Calculations on rutile TiO2 with 1 Gd for Ti and 1 Ta for Ti in 16 formula units (lowest arrangement found, stress-free, space group Cm, the ideal rutile cell's axes a ≤ b, single domain at 0 K and fixed strain) with r2SCAN+rVV10 with PBEsol's Born charges and ε∞ (remark: this method missed its lab check; the rutile cell can't hold a distortion that may lower it; functionals disagree on how polar it is; the cell is polar, so this may be a frozen ferroelectric's response; undoped rutile TiO2 comes out much too soft) yield a large-signal permittivity along b over ±1 MV/cm of 223, a ΔPb at 1 MV/cm (stiffer polarity) of 18.69 μC cm⁻², a stored energy density U under an electric field of 1 MV/cm in the less polarizable sense along b of 8.27 J/cm³, a b-axis polarization induced by a 1 MV/cm field of the softer polarity of 20.71 μC cm⁻² and a dielectric energy density at 1 MV/cm applied in the more easily polarised sense of the b axis of 8.71 J/cm³. With LDA, we obtain for CaTiO3 (perovskite, 8 f.u. cell, 4 Na in place of Ca, 4 Ta in place of Ti) (monodomain at 0 K and constant strain, one unstressed quasi-random configuration, SG P1, pseudocubic lattice parameters a ≤ b ≤ c) (remark: the same calculation in r2SCAN+rVV10 missed its lab check; the perovskite cell's tilts and polarity may come from its cation order; the cell is polar, so this may be a frozen ferroelectric's response; r2SCAN+rVV10 overestimates undoped CaTiO3's permittivity) an effective dielectric constant along the a axis over a ±1 MV/cm field range of 89.1, a dielectric polarisation induced along a by a 1 MV cm⁻¹ field in the lower-permittivity sense of 7.59 μC cm⁻², an ESD at 1 MV/cm along a (stiffer bias polarity) of 3.71 J/cm³, a dielectric polarisation induced along a by a 1 MV cm⁻¹ field in the higher-permittivity sense of 8.00 μC cm⁻² and a dielectric energy density under 1 MV/cm applied in the more polarizable sense along a of 3.96 J/cm³. Calculations on perovskite SrZrO3 with 1 Ga and 1 Ta both substituting for Zr per 8 formula units (lowest-energy arrangement among those sampled, no residual stress, space group P-1, pseudocubic axes a ≤ b ≤ c, single domain, 0 K, constant-strain conditions) with PBEsol (remark: not checked against measurements) yield a secant permittivity along c between ±1 MV/cm of 44.4, a c-axis induced polarization at E = 1 MV/cm of 3.84 μC cm⁻² and a stored energy density ∫E dP from 0 to 1 MV/cm along c of 1.91 J/cm³. With LDA, we obtain for perovskite SrZrO3 with 1 Sc and 1 Nb both substituting for Zr per 8 formula units (lowest-energy arrangement among those sampled, no residual stress, space group P-1, pseudocubic axes a ≤ b ≤ c, single domain, 0 K, constant-strain conditions) (remark: not checked against measurements) a secant permittivity along c between ±1 MV/cm of 36.4, a c-axis induced polarization at E = 1 MV/cm of 3.13 μC cm⁻² and a stored energy density ∫E dP from 0 to 1 MV/cm along c of 1.56 J/cm³. Calculations on a (001) superlattice composed of the perovskites BaTiO3 and BaSnO3 (1 and 1 cation planes in turn, stress-free, space group Amm2, pseudocubic axes a ≤ b, single domain at 0 K and fixed strain) with PBEsol (remark: the same calculation in r2SCAN+rVV10 missed its lab check) yield a mean out-of-plane relative permittivity over a field sweep of ±1 MV cm⁻¹ of 29.0, an induced polarization perpendicular to the layers at E = 1 MV/cm of 2.48 μC cm⁻² and an energy storage density (ESD) for a cross-plane field of 1 MV/cm of 1.23 J/cm³. Calculations on a (111) superlattice composed of the perovskites BaTiO3 and BaZrO3 (m = 2, n = 2 alternating cation planes, zero-stress cell, space group P1, pseudocubic axes ordered a ≤ b ≤ c, one domain, 0 K, fixed strain) with PBEsol (remark: the same calculation in r2SCAN+rVV10 missed its lab check; functionals disagree on whether it's polar; the cell is polar, so this may be a frozen ferroelectric's response) yield a mean out-of-plane relative permittivity over a field sweep of ±1 MV cm⁻¹ of 131, a field-induced polarization under 1 MV/cm applied normal to the layers, in the stiffer field sense of 10.97 μC cm⁻², a Ue at 1 MV/cm, field normal to the layers in the stiffer sense of 5.38 J/cm³, a ΔP at 1 MV/cm normal to the layers, softer sense of 12.04 μC cm⁻² and an energy density stored under 1 MV/cm along the superlattice normal, softer sense of 5.71 J/cm³. Calculations on perovskite CaTiO3 with 2 Er for Ti and 1 O vacancy in 8 formula units (lowest arrangement found, stress-free, space group P1, pseudocubic axes a ≤ b ≤ c, single domain at 0 K and fixed strain) with LDA (remark: the same calculation in r2SCAN+rVV10 missed its lab check; the cell is polar, so this may be a frozen ferroelectric's response; r2SCAN+rVV10 overestimates undoped CaTiO3's permittivity) yield a large-signal permittivity along b over ±1 MV/cm of 48.4, a ΔPb at 1 MV/cm (stiffer polarity) of 4.02 μC cm⁻², a stored energy density U under an electric field of 1 MV/cm in the less polarizable sense along b of 2.02 J/cm³, a b-axis polarization induced by a 1 MV/cm field of the softer polarity of 4.36 μC cm⁻² and a dielectric energy density at 1 MV/cm applied in the more easily polarised sense of the b axis of 2.26 J/cm³. With r2SCAN+rVV10 with PBEsol's Born charges and ε∞, we obtain for a rocksalt-structured MgO/ZnO superlattice with (001) interfaces (1/1 cation-plane period, relaxed to zero stress, P4/mmm symmetry, pseudocubic axes a ≤ b, monodomain at 0 K with the strain fixed) (remark: not checked against measurements; r2SCAN+rVV10 misses the rise in permittivity seen in real (Be,Mg)O films) a mean out-of-plane relative permittivity over a field sweep of ±1 MV cm⁻¹ of 14.4, an induced polarization perpendicular to the layers at E = 1 MV/cm of 1.19 μC cm⁻² and an energy storage density (ESD) for a cross-plane field of 1 MV/cm of 0.59 J/cm³. With r2SCAN+rVV10 with PBEsol's Born charges and ε∞, we obtain for a (110) superlattice composed of the perovskites SrTiO3 and CaTiO3 (3 and 1 cation planes in turn, stress-free, space group Pnc2, pseudocubic axes a ≤ b, single domain at 0 K and fixed strain) (remark: this method missed its lab check; the cell is polar, so this may be a frozen ferroelectric's response; omits the quantum motion that keeps real SrTiO3 non-polar) a mean out-of-plane relative permittivity over a field sweep of ±1 MV cm⁻¹ of 223, an induced polarization perpendicular to the layers at E = 1 MV/cm of 19.69 μC cm⁻² and an energy storage density (ESD) for a cross-plane field of 1 MV/cm of 7.33 J/cm³.